Formula & Space group & System & Method & V/N [Å^3/atom] \\
\hline
Al$_{3}$P$_{2}$N & I-4m2 & - & DFT-LDA & 16.1 \\
TiPdPtIn & F-43m & - & HISS+SOC & 16.2 \\
BaIr3B2 & P6/mmm & - & HSE06 hybrid DFT & 14.1 \\
Y$_{6}$AlSn & P4/mmm & - & r2SCAN meta-GGA & 27.8 \\
In3P2As & Imm2 & - & DFT-LDA & 25.5 \\
Pb2TeCl2 & R-3m & - & optB88-vdW & 33.3 \\
Zn$_{2}$Al$_{3}$ & R-3m & - & DFT-LDA & 15.1 \\
Au2AgZn & P4/mmm & at 6 GPa & SOGGA & 15.3 \\
Al4BAs3Sb2 & R3m & at 0.5 GPa & HSE06 hybrid DFT & 23.4 \\
Ba$_{2}$CuNiGe$_{6}$ & Amm2 & at 8 GPa & HSE06 hybrid DFT & 18.9 \\
Sc$_{2}$TiZnN & P4/mmm & - & DFT (PBEsol) & 15.4 \\
Ta$_{2}$CN & P3m1 & -1% biaxial strain in the (0001) plane & DFT (PBEsol) & 13.1 \\
LaAg$_{2}$SnGe & I4mm & - & r2SCAN meta-GGA & 22.8 \\
Ba$_{3}$SrMg$_{2}$S$_{6}$ & Cm & - & r²SCAN+D4+SOC & 27.1 \\
Er$_{2}$SbO$_{2}$ & I4/mmm & - & DFT (PBEsol) & 19.0 \\
Ba$_{2}$Au$_{4}$ZnGaIn$_{2}$ & C222 & - & r²SCAN+SOC & 24.5 \\